Computed values

Formula	Symmetry	Method	Remark	Result
Er2NdO3Br3	P-3m1	r2SCAN	4f levels left out	calculated least direct gap 4.57 eV
GaAuS3	Pmma	HSE06+D3	-	calculated least direct gap 0.96 eV; calculated band gap with spin-orbit coupling 0.91 eV; density 5.73 g/cm³; energy above competing phases 72 meV/atom
Cu2NaP	P4/nmm	HSE06	-	calculated least direct gap 0.61 eV
Zn3SeS2	Cmc2_1	HSE06	-	calculated least direct gap 2.72 eV; density 4.47 g/cm³; energy above competing phases 12 meV/atom